First-principles data

MoPt2Cu (space group P4/mmm); HSE12s; θD^el 367.6 K
CdMgSi2P4 (space group I-4, #82); HISS; θD^el 452.7 K
GeV3C3Sn (space group Amm2, #38); r²SCAN; θD^el 361.3 K
Ag2ScLaF8 (space group I4/mmm, #139); BLYP; θD^el 320.0 K
Mg2AsN3 (space group Cmc2_1, #36); PET-OMAD-S (machine-learned potential); θD^el 607.4 K
MgSO4 (space group Pmn21); r²SCAN; θD^el 612.8 K
Hf2NbRh6Zn3 (space group Immm); PET-OMat-S (machine-learned potential); θD^el 297.9 K
Lu4P3Sb (space group Cmmm, #65); r²SCAN; θD^el 315.4 K
CrVC (space group P3m1, #156); PBEsol; θD^el 760.9 K
PdMgO3 (space group P6_322, #182); PBEsol; θD^el 457.8 K
BiIn2NaI6 (space group R3, #146); PBEsol; θD^el 69.85 K
SrCs2H4 (space group I4/mmm, #139); PBEsol; θD^el 196.0 K
AuLuOSe (space group Cmme, #67); PBEsol; θD^el 244.8 K
ScCdS2 (space group R-3m, #166); HSE06; θD^el 241.0 K
SnCdMgS3 (space group P3m1, #156); PBEsol; θD^el 322.3 K
K2TaNbO6 (space group Cm); PBEsol; θD^el 531.0 K